First-principles data

| Crystal | Space group | System | Method | Remark | Result |
|---|---|---|---|---|---|
| Ti2PbSi3 | Pmmn | - | phonons alone in PBEsol, at 300 K | - | electron mean free path at 300 K 6.6 nm |
| Er2Mn2C3 | C2/m | - | r2SCAN | 4f moments left out | magnetization M 0.00 μ_B/atom |
| inverse spinel NiFe2O4 | Imma | - | Meep, on r2SCAN with the gap of HSE06 | - | wire-grid polarizer extinction ratio at 248 nm 35.1 dB; wire-grid polarizer transmittance at 248 nm 41 % |
| PdIn6Sn2 | Amm2 | (011) surface | r2SCAN+rVV10 | - | surface energy σ 0.67 J m⁻² |
| CuHg2BS4 | I-42m | - | r2SCAN+D4 | - | computed band gap 0.51 eV |
| MgZn2S3 | Cmc21 | - | HSEsol | without LO-TO splitting | highest optical phonon frequency at Γ 357 cm⁻¹ |
| Ti2SnO6 | P42/mnm | - | HSE06, on the structure from r2SCAN, of the electrons alone, at long wavelengths | - | birefringence Δn calculated with HSE06 0.139; refractive index n (HSE06) 2.285 |
| La2GeTe4 | I-42d | (001) surface | r2SCAN+rVV10 | perhaps lowered by a distortion | surface energy σ 0.47 J m⁻² |
| FeAl3 | P42/mnm | (111) surface, no spin | r2SCAN | - | surface energy σ 1.86 J m⁻² |
| BaTa2O6 | P-31m | - | HSE06 | - | average volume per atom 15.7 Å³/atom |
| Mg2NbN3 | P21/c | temperature: 300 | r2SCAN | - | Tr(κL)/3 of the isotopically pure material at 300 K (BTE, r2SCAN functional) 5.65 W/m·K; 4ph scattering rate Γ_4ph normalised by the total rate for heat-carrying modes at 300 K (BTE with r2SCAN force constants) 8.1 %; phonon MFP at 50% of cumulative κL at 300 K from the Boltzmann transport equation with r2SCAN 49.8 nm |
| Mg2ZnTe3 | Cmc21 | temperature: 300, grain: 50 | Boltzmann equation in r2SCAN | - | mean κ_lat at T = 300 K obtained by solving the phonon Boltzmann equation with r2SCAN force constants 10.14 W/m·K; r2SCAN BTE phonon thermal conductivity κph in the direction of poorest heat conduction at 300 K 9.20 W/m·K; max/min LTC anisotropy at 300 K (DFT-r2SCAN + BTE) 1.24; average phonon linewidth-to-frequency ratio at 300 K from the Boltzmann transport equation with r2SCAN 0.99 %; r2SCAN BTE coherent share of κ_lat at 300 K 0.80 %; r2SCAN orientationally averaged lattice thermal conductivity κ_lat for 50 nm grains at 300 K 3.1 W/m·K |